1. Ca2NiAs2 (Cmc21): r2SCAN meta-GGA resistivity times mean free path along worst axis 813 ×10⁻¹⁶ Ω m²
2. (PH4)(HI2) (Cm): r2SCAN+rVV10 electron density of states mass 1.0 m_e, effective density of conduction states at 300 K 2.5e+19 per cm³, distance to the next conduction band 0.56 eV, hole mass 1.9 m_e, hole density of states mass 7.3 m_e, effective density of valence states at 300 K 5e+20 per cm³